According to GGA-PBEsol, a neutral Li interstitial in GaAl6As7 [I-4m2] (28-atom cell, from the pure elements) has an E_f of 0.3 eV.

At the MACE-MPA-0+D3(BJ) (machine-learned potential) level, a neutral Zr vacancy in ZrSnS3Se [Cm] (36-atom simulation cell, with respect to the elemental phases) shows an E_f of 6.6 eV.